Computed values

## TiSi (Pnma), dissolved Ta, rich limits set by the pure elements or spontaneous vacancies, ignoring other compounds
optB86b-vdW on r2SCAN geometries results
remark: the same calculation in r2SCAN missed its lab check
Ti-rich equilibrium activation enthalpy of diffusion via V_Ti, with its most stable site as the zero of energy: 7.02 eV
activation energy for Ti-vacancy-mediated diffusion at equilibrium under Si-rich conditions, referenced to the most stable site: 5.48 eV